Computed values

[SevenNet-l3i5 (machine-learned potential)] Ti2LaKO6 [Fm-3m]: bulk modulus = 171 GPa
[DFT (r2SCAN)] Ni2YSi2 [I4/mmm], (100) surface plane, 3.9 Å slab: N(E) within ~0.2 eV of EF = 0.690 states/eV per atom
[DFT (PBEsol)] Ag2KAsO4 [I-42m], (100) surface plane, 8.8 Å slab: electron affinity (EA) = 4.66 eV
[r2SCAN+D3(BJ)-ATM] YAlO3 [R32], neutral Al vacancy, 40-atom cell: net μ_spin per cell = 3 μB, maximum spin magnetic moment on a single atom = 0.430 μB
[PBE+D3] Al4As3PO16 [I-4]: theoretical Eg = 4.41 eV
[PET-OMat-S (machine-learned potential)] Nb2CN [P3m1], (11-20) surface, 6.5 Å film: E_surf = 1.44 J/m^2
[DFT-LDA] SrSi2 [I41/amd], (110) surface plane, 6.1 Å slab: E_surf = 0.86 J/m^2
[MACE-MPA-0 (machine-learned potential)] Ti2NbHf2C5 [Imm2], (010) surface plane, 4.5 Å slab: E_surf = 1.99 J/m^2
[DFT (PBE)] cotunnite-type BaF2, (010) surface plane, 6.2 Å slab: ionisation energy = 6.65 eV
[DFT (r2SCAN)] Mg2LaNi [Cmcm], (001) surface, 4.1 Å film (remark: doubtful: it includes the strain energy of another functional's geometry): E_surf = 1.03 J/m^2
[r2SCAN+rVV10] ordered HfS0.5SeTe0.5 [P3m1], neutral antisite S on the Hf sublattice (next to 3 Se and 3 Te), 24-atom supercell: N(E) within ~0.4 eV of EF = 0.116 states/eV per atom
[DFT (PBE)] NiZr2P [P21/m], (010) surface plane, 5.5 Å slab: N(E) within ~0.2 eV of EF = 1.167 states/eV per atom